Calculated properties

| compound | space group | case | functional | total magnetic moment per cell [Bohr magnetons] | max. atomic spin moment ms [Bohr magnetons] |
|---|---|---|---|---|---|
| rhombohedral MnCr2GeS6 | R3, rhombohedral | neutral Cu in an interstitial position, supercell of 30 atoms | r2SCAN | 31.97 | 4.310 |